Within r2SCAN+rVV10, bis(ethylcyclopentadienyl)ruthenium adsorbed on a full inhibitor layer of benzoic acid (bound by PhCOOH + OH* → C7H5O2* + H2O; 0.7 per nm²) on amorphous SiO2 with a methylated surface, used as a model of SiOCH, having 2.8 Si-CH3 and 1.4 OH per square nanometer (simulation cell cross-section 1.45 nm²) (remark: one patch of a glass that a learned potential made; the slab may have a lower form) is found to have a minimum interatomic distance between H of the adsorbed molecule and O of the substrate surface of 2.45 Å, a vertical position of the precursor's Ru atom relative to the topmost non-hydrogen atom of the unperturbed layer, positive above of 0.1 Å and an adsorbate net charge from Bader analysis of 0.00 e.